At the PET-OMat-S (machine-learned potential) level, Ag3Cu2In (P-6m2) (remark: without LO-TO splitting) shows a top zone-centre optical mode of 193 cm-1.
At the AM05 level, Pt5SiAs (P4/mmm) shows an electronic DOS in a window of about ±0.2 eV centered on the Fermi energy of 0.548 states/eV per atom.
According to optB88-vdW, Mg4IrRhGe2 (P-6m2) has a cell volume per atom of 17.5 Å3/atom.
At the PET-OMAD-S (machine-learned potential) level, Pt3In2Cu (P-3m1) shows a Voigt–Reuss–Hill shear modulus of 36.87 GPa, an aggregate Young's modulus Y (VRH) of 102.8 GPa, an elastic stiffness coefficient c11 of 183.8 GPa, an elastic stiffness coefficient c12 of 131.3 GPa, an elastic stiffness coefficient c13 of 145.7 GPa and an elastic stiffness coefficient c33 of 284.2 GPa.
At the DFT-LDA level, SnMn2S6 (P-3m1) shows a magnetic moment per atom of 0.65 μB/atom.
According to r2SCAN meta-GGA, CaAl4 (I4/mmm) has an intrinsic resistivity at 300 K of 22.8 μΩ cm.
According to DFT (PBEsol), CoNiCuSn2 (P3m1) has a heat of formation of -0.13 eV atom⁻¹.
At the r2SCAN meta-GGA level, VPd2Zn (P4/mmm) shows a cell volume per atom of 13.9 Å3/atom.
According to DD-r2SCANH, Rb2CuAuO4 (Amm2) has a theoretical bandgap energy of 3.91 eV.
According to HSE06 hybrid DFT, BaCu2Si (Pmmn) has a theoretical bandgap energy of 0.00 eV.
According to HSE06 hybrid DFT, Ge2SO3 (P21) has a speed of sound (shear waves, polycrystal) of 2.587 km/s and a Debye temperature from elastic wave velocities of 322.4 K.
According to DFT (PBEsol), HfNiP (P-6m2) (ε_biax = +2.4% in the (0001) plane) has a cell volume per atom of 14.4 Å3/atom.